PBEsol+DMFT gives NbTiMn4 (F-43m) a long-time d-shell moment in the paramagnet (maximum over sites) of 0.604 μ_B, a largest unscreened (instantaneous) d-shell local moment of 2.075 μ_B and a mass enhancement m*/m of 1.568.
PBEsol+DMFT gives Zr2MoAu (P4/mmm) (+1.5% shear strain between [100] and [001]) a long-time d-shell moment in the paramagnet (maximum over sites) of 0.097 μ_B, a largest unscreened (instantaneous) d-shell local moment of 1.704 μ_B and a mass enhancement m*/m of 1.038.
PBEsol+DMFT gives Ti4PtLi (P4/mmm) a long-time d-shell moment in the paramagnet (maximum over sites) of 0.117 μ_B, a largest unscreened (instantaneous) d-shell local moment of 1.714 μ_B and a mass enhancement m*/m of 1.159.
PBEsol+DMFT gives Cr3Si-type Nb3Rh a long-time d-shell moment in the paramagnet (maximum over sites) of 0.109 μ_B, a largest unscreened (instantaneous) d-shell local moment of 1.732 μ_B and a mass enhancement m*/m of 1.125.